Simulation summary

Crystal & Symmetry & System & Method & Remark & Phonon thermal conductivity degradation (T = 300 K) [%] & Increase in thermal resistivity at 300 K [m K/kW] \\
\hline
α-Ga$_{2}$O$_{3}$ & - & Hf dopant on a Ga site, +1 charge state, 1 × 10²⁰ defects per cm³, excluding scattering by free carriers, isotropic average & HSE06 (partly with r2SCAN force constants) + T-matrix and Boltzmann transport & the same calculation in r2SCAN missed its lab check on dopants that give free carriers; the defect's scattering is probably a little low & 14 & 11 \\
GaN & - & gallium monovacancy (V_Ga), -3 charge state, 1 × 10²⁰ defects per cm³, excluding scattering by free carriers, isotropic average & PBEsol (partly with r2SCAN force constants) + T-matrix and Boltzmann transport & the same calculation in r2SCAN missed its lab check on dopants that give free carriers; the defect's scattering is probably a little low; a lower structure may have been missed; this charge state may not be the stable one & 62 & 7.4 \\
AsGa & - & Cd dopant on a Ga site, q = -1, defect density 1×10²⁰ cm⁻³, without phonon-carrier scattering & PBEsol (partly with r2SCAN force constants) + T-matrix and Boltzmann transport & the same calculation in r2SCAN missed its lab check on dopants that give free carriers; the defect's scattering is probably a little low & 34 & 15 \\
MgO & - & S dopant on an O site, N$_{defect}$ = 1E+20 cm-3, zero defect charge & PBEsol (partly with r2SCAN force constants) + T-matrix and Boltzmann transport & the same calculation in r2SCAN missed its lab check & 22 & 5.3 \\
4H-SiC & P63mc & Nb on C's site, 4H polytype, quasi-cubic (k) C site, charge +1, Nb relaxed off the site, no free-carrier scattering, 1e20 defects/cm³, averaged over directions & r2SCAN + T-matrix and Boltzmann transport & this method missed its lab check on dopants that give free carriers; the defect's scattering is probably a little low & 69 & 5.2 \\
wurtzite BeO & P6$_{3}$mc & F interstitial, -1 charge state, 1 × 10²⁰ defects per cm³, excluding scattering by free carriers, isotropic average & PBEsol (partly with r2SCAN force constants) + T-matrix and Boltzmann transport & the same calculation in r2SCAN missed its lab check on dopants that give free carriers; the defect's scattering is probably a little low & 59 & 4.0 \\
InP & - & I dopant on a P site, q = +2, defect density 1×10²⁰ cm⁻³, without phonon-carrier scattering & PBEsol (partly with r2SCAN force constants) + T-matrix and Boltzmann transport & the same calculation in r2SCAN missed its lab check on dopants that give free carriers; the defect's scattering is probably a little low & 68 & 41 \\
GaInO$_{4}$Zn & R3m & Li dopant on a Ga site, ordered structure, charge state -2, phonon-carrier scattering neglected, defect concentration 1×10²⁰ cm⁻³, directionally averaged & HSE06 (partly with r2SCAN force constants) + T-matrix and Boltzmann transport & the same calculation in r2SCAN missed its lab check on dopants that give free carriers; the defect's scattering is probably a little low; the real, disordered material conducts heat much less well; probably a little high, from the phonon mesh & 15 & 7.0 \\